| compound | system | functional | remark | adsorption energy (negative if bound) [eV] |
|---|---|---|---|---|
| CH2F2 on hydroxylated α-quartz SiO2(0001) with 9.7 geminal (Q2) silanols per nm² | adsorbed as the whole molecule, 0.70 per square nanometre | r2SCAN+rVV10 | this method missed its lab check | -0.30 |